First-principles data

[WC] Mo1 Se3 Te1 V1, two-dimensional (2D) nanosheet (remark: doubtful): electron work function = 5.43 eV
[r2SCAN] Se1 Te1 Zr1, two-dimensional (2D) nanosheet, -3% biaxial strain in its plane (remark: doubtful): electron work function = 4.92 eV
[HSEsol] Br2 Co1 S2 V1, two-dimensional (2D) nanosheet, +0.75% biaxial strain in its plane (remark: doubtful): electron work function = 5.32 eV
[r2SCAN] Mo1 S10 Sn2 W2, two-dimensional (2D) nanosheet: electron work function = 6.04 eV